Calculated properties

## AlN (aluminum nitride), N-on-Al antisite, charge -1, spin 1/2, about Cs symmetry, nucleus: Al with 4 N at 1.89 to 1.90 Å, 5.89 Å from the atom with the most spin, mean of 2 alike
HSE06 results
remark: the isotropic part lacks core polarization
smallest-magnitude principal component of A(²⁷Al): 2.19 MHz
aluminum-27 A-tensor principal value ranked second by magnitude: 2.26 MHz
largest-magnitude principal component of A(²⁷Al): 2.92 MHz

## sapphire (aluminum oxide), missing Al atom paired with a N-for-O substitution, charge -1, spin 1/2, about C1 symmetry, nucleus: Al with 6 O at 1.84 to 1.96 Å, 2.72 Å from the atom with the most spin
HSE06 results
remark: the isotropic part lacks core polarization
smallest-magnitude principal component of A(²⁷Al): 29.8 MHz
aluminum-27 A-tensor principal value ranked second by magnitude: 30.4 MHz
largest-magnitude principal component of A(²⁷Al): 37.7 MHz